formula; space group; theory; result
tetragonal V2IrSi2; P4/mbm; r2SCAN; "mean Bader charge (V) 1.09 e; mean Bader charge (Ir) -2.30 e; mean Bader charge (Si) 0.06 e"
orthorhombic Cs2KAlAs2; Ibam; r2SCAN+rVV10; volume 33.6 Å³ per atom